Calculated properties

According to r²SCAN, ScCeSb (space group I4/mmm, No. 139) has a cell volume per atom of 28.3 A^3/atom.